MACE-MPA-0 (machine-learned potential) gives Pb4SnS2Te3 (space group R-3m) an E_f of -0.42 eV/atom.

LDA gives ordered NaBiSe1.5S0.5 (space group Imm2) (remark: doubtful: the k-points may have missed a band edge, or a crossing of bands) an electron band mass of 0.10 m0.

PBEsol gives Sr substituting for La in LaAlTe3 (space group I-4m2) (1 in 5) a unit-cell edge length a of 4.386 Å, a c lattice constant of 18.91 Å, a ⟨d⟩ from the doped site to its 6 NNs of 3.194 Å and a lattice volume change on a per-atom basis of 0.661 %.

PBEsol gives Mg5Au (space group R32) (remark: doubtful) a N(E) within ~0.4 eV of E_F of 0.344 states/eV per atom.